Simulation summary

gas-phase reaction MoBr5 → MoBr4 + Br
functional: a collision-limit estimate on r²SCAN-D4//PBE0-D3(BJ)
remark: not checked against measurements
log10 of an upper bound on the high-pressure rate constant in s⁻¹ (200 °C): 0.7
log10 of an upper bound on the high-pressure rate constant in s⁻¹ (300 °C): 3.3
log10 of an upper bound on the high-pressure rate constant in s⁻¹ (400 °C): 5.1

gas-phase reaction AuMe3(NCMe) → AuMe3 + MeCN, NCMe: acetonitrile
functional: a collision-limit estimate on PBE0-D3(BJ)
remark: not checked against measurements
log10 of an upper bound on the high-pressure rate constant in s⁻¹ (200 °C): 7.8
log10 of an upper bound on the high-pressure rate constant in s⁻¹ (300 °C): 9.4
log10 of an upper bound on the high-pressure rate constant in s⁻¹ (400 °C): 10.5

the gas-phase reaction [TaBr5]2 → 2 TaBr5
functional: a collision-limit estimate on ωB97M-V//PBE0-D3(BJ)
remark: not checked against measurements
log10 of an upper bound on the high-pressure rate constant in s⁻¹ (200 °C): 12.9

the gas-phase reaction Mn(SiH3)(CO)5 → Mn(CO)5 + SiH3
functional: a collision-limit estimate on PBE0-D3(BJ)
remark: not checked against measurements
log10 of an upper bound on the high-pressure rate constant in s⁻¹ (200 °C): -9.3
log10 of an upper bound on the high-pressure rate constant in s⁻¹ (300 °C): -4.6
log10 of an upper bound on the high-pressure rate constant in s⁻¹ (400 °C): -1.2

the gas-phase reaction AsEt → As + Et
functional: a collision-limit estimate on r²SCAN-D4//PBE0-D3(BJ)
remark: not checked against measurements
log10 of an upper bound on the high-pressure rate constant in s⁻¹ (200 °C): -6.7
log10 of an upper bound on the high-pressure rate constant in s⁻¹ (300 °C): -2.7
log10 of an upper bound on the high-pressure rate constant in s⁻¹ (400 °C): 0.2

the gas-phase reaction Si(OH)(OMe)3 → Si(OH)(OMe)2 + OMe
functional: a collision-limit estimate on r²SCAN-D4//PBE0-D3(BJ)
remark: not checked against measurements
log10 of an upper bound on the high-pressure rate constant in s⁻¹ (200 °C): -33.5
log10 of an upper bound on the high-pressure rate constant in s⁻¹ (300 °C): -24.2
log10 of an upper bound on the high-pressure rate constant in s⁻¹ (400 °C): -17.7

gas-phase reaction Bi(nPr)Cl2 → BiCl2 + nPr
functional: a collision-limit estimate on ωB97M-V//PBE0-D3(BJ)
remark: not checked against measurements
log10 of an upper bound on the high-pressure rate constant in s⁻¹ (200 °C): -2.5
log10 of an upper bound on the high-pressure rate constant in s⁻¹ (300 °C): 1.4
log10 of an upper bound on the high-pressure rate constant in s⁻¹ (400 °C): 4.1

gas-phase reaction [Zr(OEt)4]2 → 2 Zr(OEt)4
functional: a collision-limit estimate on ωB97M-V//PBE0-D3(BJ)
remark: not checked against measurements
log10 of an upper bound on the high-pressure rate constant in s⁻¹ (200 °C): 4.3
log10 of an upper bound on the high-pressure rate constant in s⁻¹ (300 °C): 7.3
log10 of an upper bound on the high-pressure rate constant in s⁻¹ (400 °C): 9.3

gas-phase reaction Ag(hfac)(PH3) → Ag(hfac) + PH3, hfac: hexafluoroacetylacetonato
functional: a collision-limit estimate on CCSD(T)//PBE0-D3(BJ)
remark: not checked against measurements
log10 of an upper bound on the high-pressure rate constant in s⁻¹ (200 °C): 3.2
log10 of an upper bound on the high-pressure rate constant in s⁻¹ (300 °C): 5.6
log10 of an upper bound on the high-pressure rate constant in s⁻¹ (400 °C): 7.2

gas-phase reaction [Al(OiPr)3]2 → 2 Al(OiPr)3
functional: a collision-limit estimate on ωB97M-V//PBE0-D3(BJ)
remark: not checked against measurements
log10 of an upper bound on the high-pressure rate constant in s⁻¹ (200 °C): -11.6
log10 of an upper bound on the high-pressure rate constant in s⁻¹ (300 °C): -6.0
log10 of an upper bound on the high-pressure rate constant in s⁻¹ (400 °C): -2.1

gas-phase reaction BeI2 → BeI + I
functional: a collision-limit estimate on r²SCAN-D4//PBE0-D3(BJ)
remark: not checked against measurements
log10 of an upper bound on the high-pressure rate constant in s⁻¹ (200 °C): -24.7
log10 of an upper bound on the high-pressure rate constant in s⁻¹ (300 °C): -17.6
log10 of an upper bound on the high-pressure rate constant in s⁻¹ (400 °C): -12.6

gas-phase reaction Cr(C2Me2)(CO)5 → Cr(CO)5 + butyne, C2Me2: 2-butyne, butyne: 2-butyne
functional: a collision-limit estimate on CCSD(T)//PBE0-D3(BJ)
remark: not checked against measurements; the program warned about an electronic state
log10 of an upper bound on the high-pressure rate constant in s⁻¹ (200 °C): 6.5
log10 of an upper bound on the high-pressure rate constant in s⁻¹ (300 °C): 8.6
log10 of an upper bound on the high-pressure rate constant in s⁻¹ (400 °C): 10.0

gas-phase reaction Sb(OMe)3 → Sb(OMe)2 + OMe
functional: a collision-limit estimate on ωB97M-V//PBE0-D3(BJ)
remark: not checked against measurements
log10 of an upper bound on the high-pressure rate constant in s⁻¹ (200 °C): -15.7
log10 of an upper bound on the high-pressure rate constant in s⁻¹ (300 °C): -9.7
log10 of an upper bound on the high-pressure rate constant in s⁻¹ (400 °C): -5.5

the gas-phase reaction VBr4 → VBr3 + Br
functional: a collision-limit estimate on PBE0-D3(BJ)
remark: not checked against measurements
log10 of an upper bound on the high-pressure rate constant in s⁻¹ (200 °C): -8.3
log10 of an upper bound on the high-pressure rate constant in s⁻¹ (300 °C): -3.8
log10 of an upper bound on the high-pressure rate constant in s⁻¹ (400 °C): -0.7

gas-phase reaction Zr(SiCl3)(NMe2)3 → Zr(NMe2)3 + SiCl3
functional: a collision-limit estimate on ωB97M(2)//PBE0-D3(BJ)
remark: not checked against measurements
log10 of an upper bound on the high-pressure rate constant in s⁻¹ (200 °C): -16.7
log10 of an upper bound on the high-pressure rate constant in s⁻¹ (300 °C): -10.3
log10 of an upper bound on the high-pressure rate constant in s⁻¹ (400 °C): -5.8

gas-phase reaction GeMe3(NHMe) → GeMe3 + NHMe
functional: a collision-limit estimate on ωB97M(2)//PBE0-D3(BJ)
remark: not checked against measurements
log10 of an upper bound on the high-pressure rate constant in s⁻¹ (200 °C): -19.6
log10 of an upper bound on the high-pressure rate constant in s⁻¹ (300 °C): -12.9
log10 of an upper bound on the high-pressure rate constant in s⁻¹ (400 °C): -8.2

gas-phase reaction InCl(OiPr)2 → InCl(OiPr) + OiPr
functional: a collision-limit estimate on r²SCAN-D4//PBE0-D3(BJ)
remark: not checked against measurements
log10 of an upper bound on the high-pressure rate constant in s⁻¹ (200 °C): -9.6
log10 of an upper bound on the high-pressure rate constant in s⁻¹ (300 °C): -4.3
log10 of an upper bound on the high-pressure rate constant in s⁻¹ (400 °C): -0.6

gas-phase reaction Co(allyl)(CO)3 → Co(CO)3 + allyl
functional: a collision-limit estimate on ωB97M-V//PBE0-D3(BJ)
remark: not checked against measurements; unsure, as CCSD(T) disagrees
log10 of an upper bound on the high-pressure rate constant in s⁻¹ (200 °C): -3.0
log10 of an upper bound on the high-pressure rate constant in s⁻¹ (300 °C): 1.0
log10 of an upper bound on the high-pressure rate constant in s⁻¹ (400 °C): 3.8

the gas-phase reaction ReCp(CO)2(PEt3) → ReCp(CO)2 + PEt3
functional: a collision-limit estimate on CCSD(T)//PBE0-D3(BJ)
remark: not checked against measurements
log10 of an upper bound on the high-pressure rate constant in s⁻¹ (200 °C): -13.3
log10 of an upper bound on the high-pressure rate constant in s⁻¹ (300 °C): -7.5
log10 of an upper bound on the high-pressure rate constant in s⁻¹ (400 °C): -3.3

gas-phase reaction Ga(SiH3)3 → Ga(SiH3)2 + SiH3
functional: a collision-limit estimate on r²SCAN-D4//PBE0-D3(BJ)
remark: not checked against measurements
log10 of an upper bound on the high-pressure rate constant in s⁻¹ (200 °C): -10.7
log10 of an upper bound on the high-pressure rate constant in s⁻¹ (300 °C): -5.8
log10 of an upper bound on the high-pressure rate constant in s⁻¹ (400 °C): -2.3

gas-phase reaction Bi(OH)2 → Bi(OH) + OH
functional: a collision-limit estimate on r²SCAN-D4//PBE0-D3(BJ)
remark: not checked against measurements
log10 of an upper bound on the high-pressure rate constant in s⁻¹ (200 °C): -11.6
log10 of an upper bound on the high-pressure rate constant in s⁻¹ (300 °C): -6.7
log10 of an upper bound on the high-pressure rate constant in s⁻¹ (400 °C): -3.2

the gas-phase reaction WF5(NMe2) → WF5 + NMe2
functional: a collision-limit estimate on r²SCAN-D4//PBE0-D3(BJ)
remark: not checked against measurements
log10 of an upper bound on the high-pressure rate constant in s⁻¹ (200 °C): -14.3
log10 of an upper bound on the high-pressure rate constant in s⁻¹ (300 °C): -8.3
log10 of an upper bound on the high-pressure rate constant in s⁻¹ (400 °C): -4.1

the gas-phase reaction [CdI2]2 → 2 CdI2
functional: a collision-limit estimate on CCSD(T)//PBE0-D3(BJ)
remark: not checked against measurements
log10 of an upper bound on the high-pressure rate constant in s⁻¹ (200 °C): 7.4
log10 of an upper bound on the high-pressure rate constant in s⁻¹ (300 °C): 9.0
log10 of an upper bound on the high-pressure rate constant in s⁻¹ (400 °C): 10.2

the gas-phase reaction Pb(NH2)2 → Pb(NH2) + NH2
functional: a collision-limit estimate on r²SCAN-D4//PBE0-D3(BJ)
remark: not checked against measurements
log10 of an upper bound on the high-pressure rate constant in s⁻¹ (200 °C): -9.4
log10 of an upper bound on the high-pressure rate constant in s⁻¹ (300 °C): -4.8
log10 of an upper bound on the high-pressure rate constant in s⁻¹ (400 °C): -1.5

gas-phase reaction SeMe(OH) → SeMe + OH
functional: a collision-limit estimate on ωB97M-V//PBE0-D3(BJ)
remark: not checked against measurements
log10 of an upper bound on the high-pressure rate constant in s⁻¹ (200 °C): -12.0
log10 of an upper bound on the high-pressure rate constant in s⁻¹ (300 °C): -6.9
log10 of an upper bound on the high-pressure rate constant in s⁻¹ (400 °C): -3.4

gas-phase reaction [ZnH(NEt2)]2 → 2 ZnH(NEt2)
functional: a collision-limit estimate on r²SCAN-D4//PBE0-D3(BJ)
remark: not checked against measurements
log10 of an upper bound on the high-pressure rate constant in s⁻¹ (200 °C): 5.6
log10 of an upper bound on the high-pressure rate constant in s⁻¹ (300 °C): 8.0
log10 of an upper bound on the high-pressure rate constant in s⁻¹ (400 °C): 9.6

the gas-phase reaction Ta(NEt)Br3 → Ta(NEt)Br2 + Br
functional: a collision-limit estimate on r²SCAN-D4//PBE0-D3(BJ)
remark: not checked against measurements
log10 of an upper bound on the high-pressure rate constant in s⁻¹ (200 °C): -27.9
log10 of an upper bound on the high-pressure rate constant in s⁻¹ (300 °C): -19.9
log10 of an upper bound on the high-pressure rate constant in s⁻¹ (400 °C): -14.4

gas-phase reaction [Sc(iPr)3]2 → 2 Sc(iPr)3
functional: a collision-limit estimate on ωB97M(2)//PBE0-D3(BJ)
remark: not checked against measurements
log10 of an upper bound on the high-pressure rate constant in s⁻¹ (200 °C): -0.9
log10 of an upper bound on the high-pressure rate constant in s⁻¹ (300 °C): 2.9
log10 of an upper bound on the high-pressure rate constant in s⁻¹ (400 °C): 5.6

the gas-phase reaction BiCl2(OH) → BiCl2 + OH
functional: a collision-limit estimate on CCSD(T)//PBE0-D3(BJ)
remark: not checked against measurements
log10 of an upper bound on the high-pressure rate constant in s⁻¹ (200 °C): -15.9
log10 of an upper bound on the high-pressure rate constant in s⁻¹ (300 °C): -10.1
log10 of an upper bound on the high-pressure rate constant in s⁻¹ (400 °C): -6.0

gas-phase reaction B(nPr)Cl2 → BCl2 + nPr
functional: a collision-limit estimate on ωB97M-V//PBE0-D3(BJ)
remark: not checked against measurements
log10 of an upper bound on the high-pressure rate constant in s⁻¹ (200 °C): -28.7
log10 of an upper bound on the high-pressure rate constant in s⁻¹ (300 °C): -20.2
log10 of an upper bound on the high-pressure rate constant in s⁻¹ (400 °C): -14.2

gas-phase reaction GaCl2(OMe) → GaCl2 + OMe
functional: a collision-limit estimate on CCSD(T)//PBE0-D3(BJ)
remark: not checked against measurements
log10 of an upper bound on the high-pressure rate constant in s⁻¹ (200 °C): -22.2
log10 of an upper bound on the high-pressure rate constant in s⁻¹ (300 °C): -15.1
log10 of an upper bound on the high-pressure rate constant in s⁻¹ (400 °C): -10.1

gas-phase reaction Mg(NEtMe)2 → Mg(NEtMe) + NEtMe
functional: a collision-limit estimate on r²SCAN-D4//PBE0-D3(BJ)
remark: not checked against measurements
log10 of an upper bound on the high-pressure rate constant in s⁻¹ (200 °C): -9.3
log10 of an upper bound on the high-pressure rate constant in s⁻¹ (300 °C): -4.2
log10 of an upper bound on the high-pressure rate constant in s⁻¹ (400 °C): -0.6